First-principles data

Formula, Space group, Case, Theory, Theoretical electronic band gap [eV]
Bi1 Hf1 Zr1, I4/mmm, -, hybrid DFT (HSE06), 0.00
Al3 As1 N1 P1, Imm2, uniaxial [010] strain of -1%, hybrid DFT (HSE06), 1.08
Mg2 Nb2 Zr1, I4/mmm, using the Mg2Hf2Zr cell parameters, hybrid DFT (HSE06), 0.00
trilithium arsenide, P6_3/mmc, -, DFT (r2SCAN), 1.05